Computed values

| formula | space group | case | theory | remark | result |
|---|---|---|---|---|---|
| Mg2Hg2Se3Te | Cm, monoclinic | - | PW91 | doubtful: the gap is so narrow that the bands may be inverted | hole effective mass (harmonic mean over directions) 0.176 m₀ |
| hexagonal cesium magnesium chloride | P6_3/mmc, hexagonal | +0.5% biaxial strain in the (0001) plane | DFT (PBE) | - | hole effective mass (harmonic mean over directions) 2.394 m₀; E_strain 0.017 meV/atom; average in-plane normal stress (+ tensile, − compressive) 0.146 GPa |
| Hf2ZrS6 | C2/m, monoclinic | +1% biaxial strain in the (001) plane | PBE+D3(BJ) | - | hole effective mass (harmonic mean over directions) 0.672 m₀; E_strain 2.082 meV/atom; average in-plane normal stress (+ tensile, − compressive) 1.613 GPa |
| Li6O2ClBr | P4/mmm | - | DFT-LDA | doubtful | hole effective mass (harmonic mean over directions) 1.045 m₀ |
| MgTiO3 | C2/m | +3% biaxial strain in the (001) plane, other dimensions held | DFT (PBE) | - | hole effective mass (harmonic mean over directions) 2.707 m₀ |
| Ge2SbScSe5 | P3m1 | - | DFT (PBE) | - | hole effective mass (harmonic mean over directions) 0.789 m₀ |
| Li4CaN2 | I4_1/amd, tetragonal | - | DFT (PBE) | - | hole effective mass (harmonic mean over directions) 3.191 m₀ |
| ordered Al2S1.5Se1.5 | P2/m, monoclinic | -0.75% uniaxial strain along [100] | PBEsol+D3(BJ) | doubtful | hole effective mass (harmonic mean over directions) 0.585 m₀ |
| ordered Cs0.5Rb0.5Br | P4/mmm, tetragonal | on the lattice of CsRbCl2 | PBE+D3(BJ) | doubtful | hole effective mass (harmonic mean over directions) 1.221 m₀ |
| tetragonal bismuth oxyiodide | - | - | DFT (PBE) | - | hole effective mass (harmonic mean over directions) 0.618 m₀ |
| Pb3Ti2ZrO9 | P4/mmm, tetragonal | - | revPBE | - | hole effective mass (harmonic mean over directions) 1.664 m₀ |
| BaPbN2C2S2Cl2 | Pm, monoclinic | - | DFT-LDA | doubtful | hole effective mass (harmonic mean over directions) 0.925 m₀ |
| HfZr2O6 | P-3m1, trigonal | at 4 GPa | DFT (PBE) | - | hole effective mass (harmonic mean over directions) 0.719 m₀ |
| In3Ga2Al3N8 | Pm, monoclinic | - | SCAN | - | hole effective mass (harmonic mean over directions) 0.518 m₀ |
| ZrSn4S8Se2 | P3m1 | - | PBE+D3(BJ) | - | hole effective mass (harmonic mean over directions) 0.578 m₀ |
| Ti3Si3N8 | P-6, hexagonal | - | DFT (PBE) | - | hole effective mass (harmonic mean over directions) 1.795 m₀ |